Simulation summary

CrNi4(121) surface (I4/m) by RPBE → E_ads(H) from RPBE -0.52 eV, OH adsorption energy using the revised PBE functional of Hammer, Hansen and Nørskov -0.37 eV, energy of adsorption of H minus that of OH using the Hammer–Hansen–Nørskov revised PBE (RPBE) functional -0.15 eV
Pt5Se4(001) surface (P2_1/c) by RPBE → E_ads(H) from RPBE 0.02 eV, E_ads(S) from RPBE 0.46 eV, RPBE adsorption energy difference E_ads(H) − E_ads(S) -0.45 eV
YCuAs2(102) surface (P4/nmm) by RPBE → E_ads(H) from RPBE -0.12 eV, CH3 adsorption energy using the revised PBE functional of Hammer, Hansen and Nørskov 0.65 eV, energy of adsorption of H minus that of CH3 using the Hammer–Hansen–Nørskov revised PBE (RPBE) functional -0.78 eV
Cu7Au(111) surface (Fm-3m) by RPBE → E_ads(H) from RPBE -0.20 eV, OH adsorption energy using the revised PBE functional of Hammer, Hansen and Nørskov 0.26 eV, energy of adsorption of H minus that of OH using the Hammer–Hansen–Nørskov revised PBE (RPBE) functional -0.47 eV